Calculated properties

Formula & Symmetry & System & Functional & Remark & Result \\
\hline
aqueous SiF-O at a corner of the cage Si4O6, whose other corners bear H & - & initial state, bond at the dash not yet attacked & B3LYP-D4/C-PCM & - & length of the Si–O bond to the leaving group 1.638 Å \\
low quartz (SiO2) & - & C–Mg defect pair (C_O–Mg_Si), charge 0, spin 1, about C1 symmetry, nucleus: O with 2 Si at 1.61 to 1.62 Å, 2.84 Å from the atom with the most spin & PBEsol on HSE06 geometries & the ground state is unsure & isotropic ¹⁷O hyperfine constant A_iso -6.33 MHz; ¹⁷O dipolar hyperfine coupling T (A∥ = a_iso + 2T) -3.23 MHz; ¹⁷O CQ -4.74 MHz; spin density integrated over the atom's Voronoi cell 0.046 electrons \\
clean (100) surface of TiN & - & reaction Mo(PhEt)2 → C16H19Mo* + H* (by C-H scission, on the surface's metal atoms; Mo(PhEt)2 = bis(ethylbenzene)molybdenum) at a full inhibitor layer of pyridine (bound by pyridine → C5H4N* + ½ H2; 4.5 per nm²), less one molecule per cell,, supercell area 1.78 nm², p_gas = 10 Pa & transition-state theory on optB88-vdW//r²SCAN+rVV10 & not checked against measurements; an unconfirmed saddle; other bonds change too; with estimated vibrations & log10 of the reverse rate constant in s⁻¹ at 250 °C -1.8 \\
bare NiAl (110) substrate & - & Cl atom (in Cl5Si2; bonded to Si; one of 5 alike) of reacted Si2Cl6 (split into Cl5Si2 (on Ni) and Cl (on Al and Ni)), areal coverage of 1.08 per square nanometer & RPBE ΔSCF on r²SCAN+rVV10 geometries & its lab check passed, but had no case like this; other products may be lower & Fermi-referenced Cl 2p3/2 XPS binding energy calibrated to a single measured peak 199.74 eV \\
zinc-blende Si0.5Ge0.5 & - & B–vacancy defect pair (B_Si–V_Si), an ordered alloy, charge -1, spin 1, about Cs symmetry, nucleus: Si with 4 Ge at 2.40 to 2.41 Å, 9.67 Å from the atom with the most spin, mean of 2 alike & DD-PBE0 on HSE06 geometries & - & spin density integrated over the atom's Voronoi cell 0.019 electrons \\
gas-phase dissociation SnCl2(OiPr)⁻ → SnCl2⁻ + OiPr & - & - & ωB97M-V//ωB97X-D3(BJ) & not checked against measurements & D(0 K) 3.64 eV \\
Mo(321) with adsorbed MoO2 & - & - & optB88-vdW//rev-vdW-DF2 & the same calculation in rev-vdW-DF2 missed its lab check on binding energies & ΔG of adsorption at 200 °C and a pressure of 10 Pa, harmonic adsorbate model -6.10 eV; ΔG of adsorption at 300 °C and a pressure of 10 Pa, harmonic adsorbate model -5.80 eV; ΔG of adsorption at 400 °C and a pressure of 10 Pa, harmonic adsorbate model -5.51 eV \\
the gas-phase ion-pair formation e⁻ + n-C4H10 → nPr⁺ (rearranged) + CH3⁻ + e⁻ & - & parent molecule: butane & PBE0-D3(BJ)//ωB97X-D3(BJ) & not checked against measurements & thermodynamic energy threshold E_thr at 0 K 10.94 eV \\
54° asymmetrical (-10 -3 -1)//(9 4 -3) grain boundary of CuAl2 (θ phase) & - & - & r²SCAN & - & area-normalized excess volume 0.04 Å; minimum Al-Al distance 2.59 Å; nearest-neighbour Al–Cu spacing (minimum) 2.36 Å; minimum Cu-Cu distance 2.38 Å \\
Cu(111) (clean surface) & - & Cl atom (in Cl3Si; bonded to Si; one of 2 alike) of reacted SiCl4 (split into Cl3Si (on Cu) and Cl (on Cu)), areal coverage of 1.14 per square nanometer & r²SCAN+rVV10 & other products may be lower & d_Cl-Si 2.07 Å; height along the surface normal, measured from the adsorbate-free slab's topmost heavy atom 3.3 Å \\
tin atom replacing sulfur in a free-standing 2H-WS2 monolayer & - & - & rev-vdW-DF2 & such values missed their lab check & ε(+/0) − Ev 0.18 eV; Ec − ε(+/0) 1.68 eV; CTL (+1/0) w.r.t. vacuum -5.75 eV; ε(0/−) − Ev 1.28 eV; Ec − ε(0/−) 0.59 eV; CTL (0/-1) w.r.t. vacuum -4.65 eV \\
the gas-phase reaction SiCl3N(CH3)2 → CH3NCH2 + SiHCl3 & - & - & RPBE//PBE0-D3(BJ) & not checked against measurements & enthalpy of reaction at 298 K 114.5 kJ/mol \\
monoclinic (P21/c) Hf0.5Zr0.5O2 with Ca on 3.12% of the cation sites and compensating vacancies on 1.56% of the O sites & - & clamped to the polar phase's (001) plane at +2% biaxial strain, in its own lowest orientation, one quasi-random Zr16Hf15CaO63 cell & r²SCAN+rVV10 & - & mean BEC of Ca 2.53 e; mean BEC of Hf 5.15 e; mean BEC of Zr 5.23 e; mean BEC of O -2.59 e \\
bare Co(0001) slab & - & reaction Ru(tmm)(CO)3 → C7H5O3Ru* + H* (by C-H scission; Ru(tmm)(CO)3 = tricarbonyl(trimethylenemethane)ruthenium) at a full inhibitor layer of ethanol (bound by EtOH → C2H5O* + ½ H2; 5.4 per nm²), supercell area 1.47 nm², p_gas = 10 Pa & transition-state theory on r²SCAN+rVV10 & not checked against measurements; an unconfirmed saddle; assumes that the H is carried off; the inhibitors move aside, over an unknown barrier; with estimated vibrations & log10 of the site-normalized net reaction rate in s⁻¹ at 150 °C, with competing channels neglected -12.0; log10 of the site-normalized net reaction rate in s⁻¹ at 250 °C, with competing channels neglected -10.0; log10 of the site-normalized net reaction rate in s⁻¹ at 350 °C, with competing channels neglected -8.7 \\
polar Pca2₁ phase of ZrO2 with 6.25 cat.% Al and compensating vacancies on 1.56% of O sites & - & film orientation (111), biaxial strain +1%, alloy model: one Zr30Al2O63 SQS, domain state: single, tensor axes: 1 = long axis, 3 = P direction from the fluorite reference & PBEsol & not checked against measurements & stiffness tensor element c44 62 GPa; stiffness tensor element c55 44 GPa; stiffness tensor element c66 83 GPa \\
gas-phase oxygen transfer Ir(C2H4)Cp + N2O → IrO(C2H4)Cp + N2 & - & - & PBE0-D3(BJ)//ωB97X-D3(BJ) & the same calculation in ωB97M-V missed its lab check on transition metals' reaction enthalpies & ΔH_rxn at 298 K -173.7 kJ/mol \\
amorphous In-Ga-Zn-O (In:Ga:Zn = 2:1:2) & - & O atom (bonded to 1 Ga and 3 Zn at 1.94 to 2.07 Å), quenched, defect-free, sample ID 3 & LAK on r²SCAN geometries & such values missed their lab check; a learned potential made the glass & electric quadrupole coupling constant C_Q of the O-17 nucleus -1.62 MHz \\
MoSi2 & I4/mmm & free-standing 0.59 nm thick (101) film, 6 atomic layers, both faces Si-terminated and cut 0.99 Å above the next Mo layer, with 7.4 H atoms/nm² adsorbed in an ordered layer on the top face & PBEsol on rescaled r²SCAN geometries & this method missed its lab check on elements' work functions & mean work function φ (upper and lower surfaces) 4.72 eV \\
an O vacancy holding one H in amorphous In-Ga oxide (In:Ga = 2:1) & - & mean over sites & r²SCAN & a learned potential made the glass; not checked against measurements & reaction energy per H atom for vacancy filling by H2 gas (negative if favourable), vacancy charge 0 empty and +1 filled, EF at the conduction band minimum -0.83 eV; reaction energy per H atom for vacancy filling by H2 gas (negative if favourable), vacancy charge +2 empty and +1 filled, EF at the conduction band minimum 0.19 eV \\
conversion of adsorbed TaF5 and adsorbed SiI3 into adsorbed TaF4 and adsorbed SiFI3 on Si-terminated TaSi2(10-12) & - & - & r²SCAN+rVV10//rev-vdW-DF2 & the same calculation in rev-vdW-DF2 missed its lab check; further bonds break past the saddle & activation barrier from reactants adsorbed at infinite separation 0.62 eV \\
In–P bond cleavage in InCl2(H2O)-PH2 (a cluster model of InP) by HF in aqueous solution & - & explicit solvation by 3 further H2O, 1 mol dm⁻³ etchant, mechanism in which the metal first coordinates the new ligand & ωB97M-V/SMD//B3LYP-D4 & this method missed its lab check; includes the metal's uptake of water; the metal may hold too few waters & electronic energy of the product complex relative to the isolated reactants -53.7 kJ/mol \\
shorted metal-ferroelectric-metal structure of Pca2_1 Hf0.5Zr0.5O2(001) with Ti-terminated TiN(111) as top and bottom electrodes & - & 8 cation planes thick, ordered alloy, at +2% biaxial strain, rock-salt TiN strained to fit the film, abrupt single-domain model, polarization counted from cubic fluorite, planes counted from the interface that the polarization points away from & r²SCAN+rVV10 & not checked against measurements & average atoms-in-molecules (AIM) charge per cation in cation layer 7 2.61 e; average atoms-in-molecules (AIM) charge per cation in cation layer 8 1.85 e \\
AlMeCl2 adsorbed on Si(100)-(2×1), with one H on each dimer atom & - & 0.85 intact molecules per nm² & r²SCAN+rVV10 & not checked against measurements; counts from the monomer, though the vapour can be largely dimers & adsorption energy (negative if bound) -0.67 eV \\
the gas-phase dissociative ionization e⁻ + InMe2Br → InMe2 + Br⁺ + 2 e⁻ & - & - & ωB97M-V//ωB97X-D3(BJ) & not checked against measurements & thermodynamic energy threshold E_thr at 0 K 15.47 eV \\